Calculated properties

At the r2SCAN level, L12 Pd3Pt shows an enthalpy of mixing ΔH_mix with respect to pure Fm-3m palladium and Fm-3m platinum of -29.07 meV atom⁻¹. According to EAM (force field), L10 PdPt (space group P4/mmm, No. 123) has an enthalpy of mixing ΔH_mix with respect to pure Fm-3m palladium and Fm-3m platinum of 12.12 meV atom⁻¹.